- Ag3AlTe3 (space group P21/c): r²SCAN+rVV10 mean Bader charge (Ag) 0.18 e, mean Bader charge (Al) 1.98 e, mean Bader charge (Te) -0.84 e
- CdAg6F12 (space group R-3, no. 148): r²SCAN mean Bader charge (Ag) 1.13 e, mean Bader charge (Cd) 1.52 e, mean Bader charge (F) -0.69 e
- LaNiGa2Al4 (space group P4/mmm): r²SCAN mean Bader charge (La) 1.39 e, mean Bader charge (Ni) -3.42 e, mean Bader charge (Ga) -1.81 e, mean Bader charge (Al) 1.41 e
- Sc4SrS6 (space group Cmcm, no. 63): r²SCAN mean Bader charge (Sr) 1.53 e, mean Bader charge (Sc) 1.76 e, mean Bader charge (S) -1.43 e
- Fr2GeP2 (space group Ibam, no. 72): r²SCAN+rVV10 mean Bader charge (Fr) 0.75 e, mean Bader charge (Ge) 0.65 e, mean Bader charge (P) -1.07 e
- HgAgTlCl5 (space group C2/c, no. 15): r²SCAN+rVV10 mean Bader charge (Tl) 0.78 e, mean Bader charge (Ag) 0.85 e, mean Bader charge (Hg) 0.90 e, mean Bader charge (Cl) -0.51 e
- Ru3Nb2Zr (space group P4/mmm, no. 123): r²SCAN mean Bader charge (Zr) 1.51 e, mean Bader charge (Nb) 1.15 e, mean Bader charge (Ru) -1.27 e
- InAu (space group Pnma, no. 62): r²SCAN mean Bader charge (Au) -0.75 e, mean Bader charge (In) 0.75 e
- Ca3N2 (space group C2/m, no. 12): r²SCAN mean Bader charge (Ca) 1.37 e, mean Bader charge (N) -2.06 e
- AgCeBr6 (space group P-1, no. 2): r²SCAN+rVV10 mean Bader charge (Ag) 0.62 e, mean Bader charge (Ce) 2.02 e, mean Bader charge (Br) -0.44 e
- OsBiSrO6 (space group P-31c, no. 163): r²SCAN mean Bader charge (Sr) 1.70 e, mean Bader charge (Bi) 2.14 e, mean Bader charge (Os) 2.65 e, mean Bader charge (O) -1.08 e
- C7H7BF3KO (space group Pca21, no. 29): r²SCAN+rVV10 mean Bader charge (K) 0.91 e, mean Bader charge (H) 0.05 e, mean Bader charge (B) 2.38 e, mean Bader charge (C) 0.01 e, mean Bader charge (O) -1.16 e, mean Bader charge (F) -0.86 e
- NiPrC2 (space group Amm2, no. 38): r²SCAN mean Bader charge (Pr) 1.70 e, mean Bader charge (Ni) 0.09 e, mean Bader charge (C) -0.90 e
- Mo4Bi2SrO16 (space group C2/c, no. 15): r²SCAN mean Bader charge (Sr) 1.75 e, mean Bader charge (Bi) 2.13 e, mean Bader charge (Mo) 2.74 e, mean Bader charge (O) -1.06 e
- SrGeSeO6 (space group P312, no. 149): r²SCAN mean Bader charge (Sr) 1.72 e, mean Bader charge (Ge) 2.54 e, mean Bader charge (Se) 2.91 e, mean Bader charge (O) -1.19 e
- cubic BaZrO3 (space group Pm-3m): r²SCAN mean Bader charge (Ba) 1.58 e, mean Bader charge (Zr) 2.64 e, mean Bader charge (O) -1.41 e